Nb₄S₃Se₄Te (Cm); MACE-MPA-0 (machine-learned potential) (remark: doubtful: it includes the strain energy of another functional's geometry); enthalpy of formation: -0.9 eV/atom
BN (P6̄m2); vdW-DF-cx; enthalpy of formation: -1.3 eV/atom [experiment: BN (phase not stated): formation enthalpy -60.1 kcal/mol, or -1.3 eV/atom (298 K, mean of calorimetric and equilibrium measurements)]
Ta₃Se₂S₂ (Cm); MACE-MPA-0 (machine-learned potential); enthalpy of formation: -0.8 eV/atom
Cd₂MgSe₃ (I4̄m2); PBE+D3(BJ) (remark: doubtful: it includes the strain energy of another functional's geometry); enthalpy of formation: -0.8 eV/atom